- BaMgSe₂ (No. 166): r2SCAN+rVV10 density 4.83 g/cm³, energy relative to competing phases 116 meV per atom, cohesive energy 4.19 eV/atom
- K₂NiSb₂ (No. 63): GGA-PBE magnetic moment per atom 0.0 μB per atom
- ramsdellite titania (No. 62): GGA-PBE density 3.77 g/cm³, energy relative to competing phases 59 meV per atom, cohesive energy 6.84 eV/atom; vs lab value: density = 3.87 g/cm³ (TiO2-R (ramsdellite)); TiO2 (rutile, P42/mnm): cohesive energy = 458 kcal/mol
- TmAg₄Al (No. 36): r²SCAN (remark: 4f moments left out) magnetic moment per atom 0.0 μB per atom